{"compound": "Th3P4-type La₃Te₄", "system": "substitutional I on the Te site, 1 in 16", "method": "AM05", "mean density of states in a window of roughly ±0.4 eV centred on E_F [states/eV per atom]": 0.767}
{"compound": "PtTe₂", "space_group": "P3̄m1, #164", "system": "substitutional In on the Pt site, 1 in 9", "method": "HSE06", "remark": "doubtful: it relaxed to a cell whose proportions differ from the given one's by over 8%", "mean density of states in a window of roughly ±0.4 eV centred on E_F [states/eV per atom]": 0.185}
{"compound": "GaRh₂V", "space_group": "P4/mmm, #123", "system": "neutral antisite Ga on the Rh sublattice, 32-atom cell", "method": "PBEsol", "mean density of states in a window of roughly ±0.4 eV centred on E_F [states/eV per atom]": 0.640}
{"compound": "BiPt₂Sb", "space_group": "P6̄m2, #187", "method": "PBEsol", "mean density of states in a window of roughly ±0.4 eV centred on E_F [states/eV per atom]": 0.491}
{"compound": "AlZnIr₂", "space_group": "P4/mmm, #123", "method": "r²SCAN", "mean density of states in a window of roughly ±0.4 eV centred on E_F [states/eV per atom]": 0.264}
{"compound": "Pd₄Sr₃Sb₄", "space_group": "Immm, #71", "system": "neutral missing Sb atom (5-fold site), 33-atom cell", "method": "HSE06", "mean density of states in a window of roughly ±0.4 eV centred on E_F [states/eV per atom]": 0.392}
{"compound": "AgRuSc₄", "space_group": "P4/mmm, #123", "system": "neutral missing Sc atom (next to 4 Ag and 9 Sc), 24-atom cell", "method": "PBEsol", "mean density of states in a window of roughly ±0.4 eV centred on E_F [states/eV per atom]": 1.038}
{"compound": "Al₂Sc₆N", "space_group": "Fm3̄m, #225", "system": "neutral H at an interstitial site, 36-atom cell", "method": "HISS", "mean density of states in a window of roughly ±0.4 eV centred on E_F [states/eV per atom]": 0.687}
{"compound": "NbWMo2Te8", "space_group": "P-6m2", "method": "optB86b-vdW", "mean density of states in a window of roughly ±0.4 eV centred on E_F [states/eV per atom]": 0.331}
{"compound": "CuNiLi₂O₄", "space_group": "P2/m, #10", "method": "HSEsol", "mean density of states in a window of roughly ±0.4 eV centred on E_F [states/eV per atom]": 0.109}
{"compound": "GaAuZr₄", "space_group": "P4/mcc, #124", "system": "neutral missing Ga atom, 24-atom cell", "method": "PBEsol", "mean density of states in a window of roughly ±0.4 eV centred on E_F [states/eV per atom]": 1.173}
{"compound": "Mo6PtAl", "space_group": "P-4m2", "system": "neutral O interstitial, 32-atom cell", "method": "PBEsol", "mean density of states in a window of roughly ±0.4 eV centred on E_F [states/eV per atom]": 0.650}
{"compound": "Ca3Ru4Ge4", "space_group": "I-43m", "method": "r²SCAN", "mean density of states in a window of roughly ±0.4 eV centred on E_F [states/eV per atom]": 0.493}
{"compound": "Al₅PtCo₄", "space_group": "P4/mmm, #123", "system": "neutral missing Co atom (site 2 of 2), 40-atom cell", "method": "HSE06", "mean density of states in a window of roughly ±0.4 eV centred on E_F [states/eV per atom]": 0.193}
{"compound": "YLa₆S₈", "space_group": "I4/mmm, #139", "system": "neutral missing S atom (6-fold site), 30-atom cell", "method": "PBEsol", "mean density of states in a window of roughly ±0.4 eV centred on E_F [states/eV per atom]": 0.477}
{"compound": "HfZr2O", "space_group": "C2", "method": "r²SCAN", "mean density of states in a window of roughly ±0.4 eV centred on E_F [states/eV per atom]": 0.585, "mixing enthalpy with respect to P6322 Zr₃O and P6322 Hf₃O [meV atom⁻¹]": 2.034}
{"compound": "Zr₃CAs", "space_group": "Cmcm, #63", "system": "substitutional Si on the As site, 1 in 6", "method": "HISS", "mean density of states in a window of roughly ±0.4 eV centred on E_F [states/eV per atom]": 0.335}
{"compound": "Nb2Cr3Si", "space_group": "P63/mmc", "method": "vdW-DF-C09", "mean density of states in a window of roughly ±0.4 eV centred on E_F [states/eV per atom]": 0.608}
{"compound": "Au₂SrP", "space_group": "I4̄m2, #119", "system": "substitutional Te on the P site, 1 in 9", "method": "r2SCAN+D3(BJ)", "mean density of states in a window of roughly ±0.4 eV centred on E_F [states/eV per atom]": 0.324}
{"compound": "ZrB₂", "space_group": "P3̄m1, #164", "system": "substitutional Ni on the Zr site, 1 in 18", "method": "HISS", "mean density of states in a window of roughly ±0.4 eV centred on E_F [states/eV per atom]": 0.125}
{"compound": "Fe13Si3", "space_group": "Pm-3m", "system": "neutral Fe vacancy (site 2 of 4), 32-atom cell", "method": "r²SCAN", "mean density of states in a window of roughly ±0.4 eV centred on E_F [states/eV per atom]": 0.651, "spin polarization P close to the Fermi level [%]": -33.79, "M_tot per cell [μB]": 54.99, "largest atomic spin magnetic moment [μB]": 2.672}
{"compound": "AlB2-type MgB₂", "space_group": "P6/mmm, #191", "system": "substitutional Zr on the Mg site, 6.25% Zr", "method": "HSEsol", "mean density of states in a window of roughly ±0.4 eV centred on E_F [states/eV per atom]": 0.172}
{"compound": "ordered Zr₀.₇₅Ti₀.₂₅Ni₂", "space_group": "Immm, #71", "method": "r²SCAN", "mean density of states in a window of roughly ±0.4 eV centred on E_F [states/eV per atom]": 0.836}
{"compound": "ordered Mo₀.₅W₂.₅Si", "space_group": "P4̄m2, #115", "method": "r2SCAN-L", "mean density of states in a window of roughly ±0.4 eV centred on E_F [states/eV per atom]": 0.452, "mixing enthalpy with respect to Pm3̄n Mo₃Si and Pm3̄n W₃Si [meV atom⁻¹]": -1.592}
{"compound": "Cr₄MoSc", "space_group": "F4̄3m, #216", "system": "substitutional Co on the Cr site, 25% Co", "method": "r²SCAN", "mean density of states in a window of roughly ±0.4 eV centred on E_F [states/eV per atom]": 1.148}
{"compound": "Bi5S7", "space_group": "C2/m", "method": "LDA", "mean density of states in a window of roughly ±0.4 eV centred on E_F [states/eV per atom]": 0.298}
{"compound": "ordered ScP₀.₅As₀.₅", "space_group": "P4/mmm, #123", "method": "v2-sregTM", "mean density of states in a window of roughly ±0.4 eV centred on E_F [states/eV per atom]": 0.125}
{"compound": "GaGe2Sb", "space_group": "I-42d", "method": "SG4", "mean density of states in a window of roughly ±0.4 eV centred on E_F [states/eV per atom]": 0.075}
{"compound": "NiPtZr₂Ge₄", "space_group": "Pm, #6", "system": "substitutional Ga on the Ge site (next to 2 Ni and 1 Pt), 1 in 16", "method": "HSE12s", "mean density of states in a window of roughly ±0.4 eV centred on E_F [states/eV per atom]": 0.314}
{"compound": "Ta₃HfC₄", "space_group": "I4/mmm, #139", "system": "substitutional Nb on the Ta site (site 1 of 2), 1 in 12", "method": "r2SCAN+SOC", "mean density of states in a window of roughly ±0.4 eV centred on E_F [states/eV per atom]": 0.278}
{"compound": "Au₉PdPt₂", "space_group": "P4/mmm, #123", "system": "substitutional Cu on the Au site (site 2 of 4), 1 in 18", "method": "r²SCAN", "mean density of states in a window of roughly ±0.4 eV centred on E_F [states/eV per atom]": 0.394}
{"compound": "Ga₄N₂PAs", "space_group": "Pm, #6", "system": "neutral missing P atom, 32-atom cell", "method": "PBEsol", "mean density of states in a window of roughly ±0.4 eV centred on E_F [states/eV per atom]": 0.112}